Simulation summary

Calculations on an In atom (bonded to 5 O; 3.92 Å from the defect) at interstitial H (charge +1; as a hydroxyl; nearest metals Zn at 2.2 Å, In at 2.5 Å, In at 2.6 Å, Ga at 2.6 Å and In at 2.7 Å) in InGaZnO₄ in the amorphous phase with r²SCAN (remark: such values missed their lab check, which had only other elements; a learned potential made the glass) yield a C_Q (e²qQ/h) of ¹¹⁵In of 237 MHz and an electric field gradient asymmetry parameter of 0.72.